Computed values

## Ba2Cu2ZrS5 (space group C2/m)
HSE06 results
calculated E<sub>g</sub> (direct): 1.18 eV
calculated band-gap energy (incl. SOC): 0.96 eV